Compound, Case, Theory, Remark, Equilibrium charge state for any Fermi level position in the Ge gap [e]
GeO2/Ge(110) interface with a nearby oxygen vacancy, "site in the amorphous GeO2 film, 4.4 Å off interface 1, CN = 2 (Ge)", HSE06, one site in one model; shallow levels aren't counted, 0.00